We ran GW (G0W0@HSE06) on orthorhombic In2GaAlSb4 (Pmm2) and found that its calculated min. direct gap is 0.887 eV.
When MgCN2 (R-3m) (-2% uniaxial strain along [11-20]) is calculated with MS1, the calculated min. direct gap is 5.157 eV.